Task: estimate the HSE06 hybrid DFT result for the (010) surface of orthorhombic Pb3SeTe2 (space group Pmmn) (12.7 Å thick film).
Answer: calculated lowest direct band-gap energy E_dir 1.489 eV

Task: estimate the r2SCAN+D4 result for the (100) surface of orthorhombic FrCuO2 (space group Cmcm) (8.2 Å thick film).
Answer: calculated lowest direct band-gap energy E_dir 1.261 eV

Q: What does r2SCAN meta-GGA give for a (11-20) film of Sr2AsI (~9 Å thick, indexed on the ordered crystal's axes, outermost As replaced by Sb)?
A: The calculated lowest direct band-gap energy E_dir is 1.456 eV.

Task: estimate the r2SCAN meta-GGA result for the (100) surface of orthorhombic Ba2CdBi2 (space group Cmc21) (10.0 Å thick film).
Answer: calculated lowest direct band-gap energy E_dir 0.672 eV

Q: What does DFT-LDA give for a (10-11) film of AlP3 (~10 Å thick)?
A: The calculated lowest direct band-gap energy E_dir is 0.999 eV.

Q: What does HSE06 hybrid DFT give for the (110) surface of chalcopyrite GaAlAs2 (space group I-42d) (10.0 Å thick film)?
A: The calculated lowest direct band-gap energy E_dir is 1.960 eV.

Task: estimate the WC result for the (101) surface of alpha-NaAlH4 (9.0 Å thick film).
Answer: calculated lowest direct band-gap energy E_dir 4.711 eV

Task: estimate the r2SCAN meta-GGA result for the (100) surface of tetragonal Hg2ZnTe3 (space group I-4m2) (9.0 Å thick film).
Answer: calculated lowest direct band-gap energy E_dir 1.122 eV

Q: What does HISS give for the (001) surface of monoclinic Y2O3 (space group C2/m) (5.6 Å thick film)?
A: The calculated lowest direct band-gap energy E_dir is 2.949 eV.
In the lab, bulk Y2O3 (Ia-3) shows a band gap of 5.6 eV (approximate).

Q: What does sX-LDA give for the (11-20) surface of hexagonal Sr2Au2PAs (space group P-6m2) (11.0 Å thick film)?
A: The calculated lowest direct band-gap energy E_dir is 0.238 eV.

Q: What does HSE06 hybrid DFT give for the (100) surface of tetragonal GeSi3 (space group P-4m2) (9.7 Å slab, dangling bonds saturated with H)?
A: The calculated lowest direct band-gap energy E_dir is 1.591 eV.

Task: estimate the HISS result for orthorhombic K2PtSb2 (space group Cmcm).
Answer: calculated lowest direct band-gap energy E_dir 1.328 eV

Task: estimate the DFT (PBEsol) result for the (100) surface of monoclinic TlSbF6 (space group C2/m) (15.3 Å thick film).
Answer: calculated lowest direct band-gap energy E_dir 4.352 eV

Task: estimate the HSE06 hybrid DFT result for CsHO (space group Pnma).
Answer: calculated lowest direct band-gap energy E_dir 5.270 eV

Task: estimate the HSE06 hybrid DFT result for a (11-20) film of HgZn2S3 (about 8 Å thick (on the ordered crystal's own axes), with Te for the outermost S).
Answer: calculated lowest direct band-gap energy E_dir 2.666 eV

Q: What does r2SCAN+rVV10 give for monoclinic Ba2Cu2HfS5 (space group C2/m)?
A: The calculated lowest direct band-gap energy E_dir is 0.612 eV.

Task: estimate the HSE03 result for the (001) surface of YAgSe2 (space group P212121) (20.4 Å film).
Answer: calculated lowest direct band-gap energy E_dir 1.955 eV

Task: estimate the HSE06 hybrid DFT result for the (10-11) surface of Ti2Se3 (space group R-3c) (10.3 Å film).
Answer: calculated lowest direct band-gap energy E_dir 0.394 eV

Task: estimate the HSE06 hybrid DFT result for triclinic CsSnS3 (space group P-1).
Answer: calculated lowest direct band-gap energy E_dir 2.947 eV
In experiments on CsSnS3 (P-1), the band gap is 2.44 eV (triclinic).

Task: estimate the HSE06 hybrid DFT result for the (001) surface of thenardite-type Cd2SiO4 (11.8 Å thick film).
Answer: calculated lowest direct band-gap energy E_dir 2.895 eV

Q: What does HSE06 hybrid DFT give for the (010) surface of orthorhombic AgInSe2 (4.3 Å thick film)?
A: The calculated lowest direct band-gap energy E_dir is 2.530 eV.
As measured, bulk AgInSe2 (chalcopyrite, I-42d) has a band gap of 1.24 eV.

Q: What does r2SCAN+D3(BJ) give for the (11-20) surface of rhombohedral Li2HCl (space group R-3m) (5.0 Å thick film)?
A: The calculated lowest direct band-gap energy E_dir is 3.988 eV.

Task: estimate the WC result for orthorhombic KSrBr3 (space group Cmcm).
Answer: calculated lowest direct band-gap energy E_dir 4.212 eV

Task: estimate the HISS+SOC result for the (101) surface of Cs2SeF4Cl2 (space group I4/m) (17.4 Å film).
Answer: calculated lowest direct band-gap energy E_dir 4.353 eV